Task: estimate the ωB97M(2) with measured sublimation enthalpies and rev-vdW-DF2's formation energy of the solid result for the reaction TaI5(g) + 9/2 SiH3N(CH3)2(g) → TaSi2(s) + 9/2 CH3NCH2(g) + 5/2 SiI2(g) + 9 H2(g) (remark: the same calculation in ωB97M-V missed its lab check).
Answer: reaction enthalpy at 298 K 8.29 eV

Task: estimate the ωB97M-V with measured sublimation enthalpies result for Rh(s) growth from the gas-phase reactants Rh(CH₂CHCH₂)₃ + 9 NH₃ with 9 HCN and 33/2 H₂ as gaseous by-products (remark: this method missed its lab check).
Answer: reaction enthalpy at 298 K 14.80 eV

Q: What does ωB97M-V with measured sublimation enthalpies and rev-vdW-DF2's formation energy of the solid give for the reaction MoF5(g) + 13/4 SiH3Cl(g) → MoSi2(s) + 5/4 SiF4(g) + 13/4 H2(g) + 13/4 HCl(g) (remark: this method missed its lab check)?
A: The reaction enthalpy at 298 K is -6.59 eV.

Q: What does ωB97M(2) with measured sublimation enthalpies give for the reaction Ru(dmpd)2(g) + 28 O3(g) → Ru(s) + 14 CO2(g) + 11 H2(g) + 28 O2(g) (dmpd: 2,4-dimethylpentadienyl) (remark: the same calculation in ωB97M-V missed its lab check)?
A: The reaction enthalpy at 298 K is -108.98 eV.

Task: estimate the ωB97M-V with measured sublimation enthalpies and rev-vdW-DF2's formation energy of the solid result for the reaction TiCl4(g) + 13 AlH(CH3)2(g) → Al3Ti(s) + 6 Al(CH3)3(g) + 4 Al(CH3)2Cl(g) + 13/2 H2(g) (remark: this method missed its lab check).
Answer: reaction enthalpy at 298 K -8.18 eV

Q: What does ωB97M(2) with measured sublimation enthalpies give for the reaction MoH2Cp2(g) + 4 H2(g) → Mo(s) + 5 C2H4(g) (remark: the same calculation in ωB97M-V missed its lab check)?
A: The reaction enthalpy at 298 K is 0.21 eV.

Task: estimate the ωB97M(2) with measured sublimation enthalpies and rev-vdW-DF2's formation energy of the solid result for the overall reaction PtCl₂(CO)₂ (g) + 2SiH₄ (g) → PtSi (s) + SiCl₂ (g) + 2CO (g) + 4H₂ (g) (remark: the same calculation in ωB97M-V missed its lab check).
Answer: reaction enthalpy at 298 K -1.13 eV

Q: What does CCSD(T) with measured sublimation enthalpies give for the reaction Ir(cod)Cp(g) + 13 (CH3)2NNH2(g) → Ir(s) + 13 CH3NCH2(g) + 13 HCN(g) + 43/2 H2(g) (cod: 1,5-cyclooctadiene)?
A: The reaction enthalpy at 298 K is 15.30 eV.

Q: What does ωB97M-V with measured sublimation enthalpies and rev-vdW-DF2's formation energy of the solid give for the reaction Rh(CH2CHCH2)3(g) + 5/2 SiH2Cl2(g) → RhSi(s) + 3 CH3CHCH2(g) + 3/2 SiCl2(g) + 2 HCl(g) (remark: this method missed its lab check)?
A: The reaction enthalpy at 298 K is -0.52 eV.

Q: What does CCSD(T) with measured sublimation enthalpies and rev-vdW-DF2's formation energy of the solid give for the reaction Ti(N(CH3)2)4(g) + 2 Al(CH3)2Cl(g) → TiAl(s) + Al(CH3)Cl2(g) + 1/2 HN(CH3)2(g) + 7/2 CH3NCH2(g) + 3 CH4(g)?
A: The reaction enthalpy at 298 K is 3.05 eV.

Q: What does ωB97M-V with measured sublimation enthalpies and rev-vdW-DF2's formation energy of the solid give for the overall reaction Ni(CO)₄(g) + 2 SiH₃N(CH₃)₂(g) = NiSi₂(s) + 2 HN(CH₃)₂(g) + 4 CO(g) + 2 H₂(g) (remark: this method missed its lab check)?
A: The reaction enthalpy at 298 K is 0.08 eV.

Q: What does ωB97M(2) with measured sublimation enthalpies and rev-vdW-DF2's formation energy of the solid give for the reaction Co(CH2CHCH2)(CO)3(g) + 2 SiH4(g) → CoSi2(s) + 3/4 CH3CHCH2(g) + 3/8 C2H4(g) + 3 CO(g) + 7/2 H2(g) (remark: the same calculation in ωB97M-V missed its lab check)?
A: The reaction enthalpy at 298 K is 1.71 eV.

Task: estimate the ωB97M-V with measured sublimation enthalpies and rev-vdW-DF2's formation energy of the solid result for the reaction Ti(CH3)Cl3(g) + 21/2 SiH2Cl2(g) → TiSi2(s) + SiCl3CH3(g) + 6 SiHCl3(g) + 3/2 SiCl2(g) + 15/2 H2(g) (remark: this method missed its lab check).
Answer: reaction enthalpy at 298 K -0.46 eV

Q: What does CCSD(T) with measured sublimation enthalpies and rev-vdW-DF2's formation energy of the solid give for the reaction RhCp(CO)2(g) + 2 Al(CH3)3(g) → RhAl(s) + AlCp(g) + 2/3 CH2CHCCH(g) + 2 CO(g) + H2(g) + 10/3 CH4(g)?
A: The reaction enthalpy at 298 K is -0.07 eV.

Task: estimate the ωB97M-V with measured sublimation enthalpies and rev-vdW-DF2's formation energy of the solid result for the reaction NiCp2(g) + SiH3CH3(g) → NiSi(s) + 2 CpH(g) + 1/2 C2H4(g) + H2(g) (remark: this method missed its lab check).
Answer: reaction enthalpy at 298 K -1.04 eV

Q: What does ωB97M(2) with measured sublimation enthalpies and rev-vdW-DF2's formation energy of the solid give for the reaction CoH(PF3)4(g) + SiH3N(CH3)2(g) → CoSi(s) + 4 PF3(g) + CH3NCH2(g) + 5/2 H2(g) (remark: the same calculation in ωB97M-V missed its lab check)?
A: The reaction enthalpy at 298 K is 4.10 eV.

Q: What does CCSD(T) with measured sublimation enthalpies and rev-vdW-DF2's formation energy of the solid give for the reaction Ni(PF3)4(g) + Al(C2H5)3(g) → NiAl(s) + 4 PF3(g) + 3 C2H4(g) + 3/2 H2(g)?
A: The reaction enthalpy at 298 K is 2.83 eV.

Task: estimate the CCSD(T) with measured sublimation enthalpies and rev-vdW-DF2's formation energy of the solid result for the reaction 3 Mo(CO)6(g) + 2 SiHCl3(g) → Mo3Si(s) + SiCl4(g) + 18 CO(g) + 2 HCl(g).
Answer: reaction enthalpy at 298 K 7.84 eV

Q: What does CCSD(T) with measured sublimation enthalpies and rev-vdW-DF2's formation energy of the solid give for the reaction Nb(CH3)3Cl2(g) + Si3H8(g) → NbSi2(s) + SiCl2(g) + 5/2 H2(g) + 3 CH4(g)?
A: The reaction enthalpy at 298 K is -4.18 eV.

Task: estimate the ωB97M(2) with measured sublimation enthalpies result for the reaction Ni(Me-amd)2(g) → Ni(s) + HMe-amd(g) + CH3NC(CH3)NCH2(g) (HMe-amd: N,N'-dimethylacetamidine, Me-amd: N,N'-dimethylacetamidinate) (remark: the same calculation in ωB97M-V missed its lab check).
Answer: reaction enthalpy at 298 K 0.86 eV

Task: estimate the ωB97M-V with measured sublimation enthalpies and rev-vdW-DF2's formation energy of the solid result for the reaction 2 Ni(Me-amd)2(g) + 1/2 Si2H6(g) → Ni2Si(s) + 4 CH3CHNCH3(g) + 4 HCN(g) + 7/2 H2(g) (Me-amd: N,N'-dimethylacetamidinate) (remark: this method missed its lab check).
Answer: reaction enthalpy at 298 K 1.91 eV

Q: What does CCSD(T) with measured sublimation enthalpies and rev-vdW-DF2's formation energy of the solid give for the balanced reaction 2 Ru(CO)₅ + 6 SiH₂I₂ → Ru₂Si₃ + 3 SiI₄ + 10 CO + 6 H₂ (solid Ru₂Si₃, all other species gaseous)?
A: The reaction enthalpy at 298 K is -0.11 eV.

Q: What does CCSD(T) with measured sublimation enthalpies and rev-vdW-DF2's formation energy of the solid give for the reaction 6 Al(CH3CH(CH2)CH3)3(g) + Ru(chd)(CO)3(g) → RuAl6(s) + C6H6(g) + 9 CH3CH(CH3)CH3(g) + 9 CH3C(CH2)CH3(g) + 3 CO(g) + H2(g) (chd: 1,3-cyclohexadiene)?
A: The reaction enthalpy at 298 K is -0.50 eV.

Q: What does ωB97M(2) with measured sublimation enthalpies and rev-vdW-DF2's formation energy of the solid give for the reaction Co(acac)2(g) + Al(C2H5)3(g) → CoAl(s) + 6 C2H4(g) + 4 CO(g) + 5/2 H2(g) (acac: acetylacetonate) (remark: the same calculation in ωB97M-V missed its lab check)?
A: The reaction enthalpy at 298 K is 6.42 eV.